Simulation summary

Formula; System; Theory; Remark; ¹⁷O isotropic hyperfine coupling constant [MHz]; Principal ¹⁷O hyperfine coupling constant of smallest magnitude [MHz]; Principal ¹⁷O hyperfine coupling constant of intermediate magnitude [MHz]; ¹⁷O hyperfine coupling Azz (largest-magnitude principal value) [MHz]
a-InGaZnO₄ at a low density of 4.75 g/cm³; "O atom (neighbours Ga at 1.85 Å (which has 4 O), Zn at 1.91 Å (3 O), Ga at 1.92 Å (3 O); 3.11 Å from the defect) at an O vacancy holding two H (charge +1; as H2; the missing O was bonded to 1 Ga and 2 Zn; nearest metals Ga at 1.8 Å, Zn at 2.6 Å, Zn at 2.8 Å, In at 3.1 Å and Ga at 3.7 Å)"; LAK on r2SCAN geometries; "not checked against measurements; a learned potential made the glass; the structure isn't a minimum in HSE06; this form is never the stable one in HSE06"; -101; -88.0; -88.0; -127